Computed values

| formula | space group | theory | volume [Å³/atom] |
|---|---|---|---|
| HfRuTe | #216 | DFT (PBE) | 20.8 |
| CCaGaSc2 | #123 | DFT (r2SCAN) | 19.9 |